Simulation summary

formula & space group & functional & result \\
\hline
ordered Sc$_{0.5}$Ga$_{0.25}$Al$_{0.25}$N & Cm, no. 8 & DFT-PBE & theoretical density 4.847 g/cc; average nearest-neighbour interatomic distance 2.121 Å; unit-cell parameter a 10.21 Å; unit-cell parameter b 3.081 Å; c lattice constant 5.353 Å; β (conventional cell) 99.17 deg \\
OsBe$_{3}$Mn$_{4}$Ti$_{8}$ & Pm-3m, no. 221 & DFT-PBE & theoretical density 6.369 g/cc; average nearest-neighbour interatomic distance 2.583 Å; unit-cell parameter a 5.979 Å; Os–neighbour distance averaged over the 8 closest atoms 2.601 Å; Be–neighbour distance averaged over the 8 closest atoms 2.585 Å \\